Computed values

Crystal, Space group, Case, Theory, Remark, Result
Na2AgSbBr6, R3, "Te substituting for Br (site 1 of 2), 1 out of 24", HSE, doubtful: it includes the strain energy of another functional's geometry, substitution energy 2.09 eV
Fr2Se, -, "thin (110)-oriented layer, around 15 angstroms thick, outermost francium swapped out for cesium", HSE12, -, electron affinity 1.41 eV
(010) SnSi6C surface, Cm, 7.3 Å thick layer, GGA-PBEsol, -, γ_surf 1.05 J m⁻²
Sb3Te2, R-3m, "neutral Sb-on-Te antisite, Te-rich environment, 65 atoms per supercell", MACE-MPA-0 (machine-learned potential), doubtful: it relaxed to a cell whose proportions differ from the given one's by over 8%, energy of formation 0.71 eV
Al3Ga5As7Sb, Pm, -, GGA-PBEsol, doubtful: the gap is so narrow that the bands may be inverted, directional harmonic mean hole mass ⟨1/m_h*⟩⁻¹ 0.121 m_e
ordered Hf0.25Zr0.75N, P4/mmm, -, GGA-PBEsol, -, lowest zone-center optical phonon frequency (negative if imaginary) 122.7 cm-1
LaZrNi8B2, P6/mmm, -, rMS-RPBEl, -, average DOS within approximately ±0.4 eV of the Fermi level 0.593 states/eV per atom
Hf3Ti2NbCoSb2, Amm2, -, HSE, -, V/N 18.9 Å^3/atom
(010) AgTl3Te2 surface, P2_1/c, 11.1 Å thick layer, r²SCAN, -, E_vac − E_VBM 4.72 eV
B4As3P, P-43m, -, r²SCAN, -, "directional harmonic mean hole mass ⟨1/m_h*⟩⁻¹ 0.237 m_e; median optical excitation energy 6.079 eV; energy of mixing ΔE_mix (reference states: BP and BAs, both in space group F-43m) 11.50 meV per atom"
Sn3Bi6SbAs2, C2/m, -, optPBE-vdW, -, formation energy from the elements 0.09 eV per atom
(10-11) CaY3 surface, P6_3/mmc, 8.5 Å thick layer, GGA-PBEsol, -, average DOS within approximately ±0.2 eV of the Fermi level 2.184 states/eV per atom